At the Meep, on r2SCAN with the gap of VASP's r2SCAN level, MgPdF6 (P312) (gap: own, wavelength: 250, period: 100, width: 30, height: 150) shows a WGP extinction ratio at 250 nm of 16.5 dB and a wire grid polarizer transmission (250 nm) of 56 %.